Calculated properties

At the r2SCAN+rVV10 with HSE06 band edges level, S vacancy in Ba2TiS4 [Pnma] (site 8d at 0.17 0.51 0.65) (remark: further charges may be stable; From another starting structure this defect rearranged the whole cell, so a lower form exists, its energies are upper limits, and its levels may be wrong) shows a charge-state transition level (2+/1+) referenced to the VBM of 0.73 eV, a charge-state transition level (2+/1+) under the CBM of 2.22 eV, a charge-state transition level (1+/0) referenced to the VBM of 2.54 eV and a charge-state transition level (1+/0) under the CBM of 0.42 eV. According to r2SCAN with HSE06 band edges, Sr on Rb's site in RbHSO4 [Pc] (site 2a at 0.25 0.42 0.33) (remark: further charges may be stable) has a charge-state transition level (1+/0) referenced to the VBM of 4.24 eV and a charge-state transition level (1+/0) under the CBM of 3.13 eV. According to HSE06, Tb substituting for Cu in monoclinic Al2GaCu3Se6 [C2] (position 2a, x/a = 0, y/b = 0, z/c = 0) (remark: 4f levels left out) has a charge-state transition level (2+/0) referenced to the VBM of 1.42 eV and a charge-state transition level (2+/0) under the CBM of 0.49 eV. At the DD-RSH-CAM level, F substituting for Se in orthorhombic HgCuSeBr [Pmma] shows a charge-state transition level (1+/0) referenced to the VBM of 0.76 eV, a charge-state transition level (1+/0) under the CBM of 1.79 eV, a charge-state transition level (0/1−) referenced to the VBM of 1.69 eV and a charge-state transition level (0/1−) under the CBM of 0.85 eV.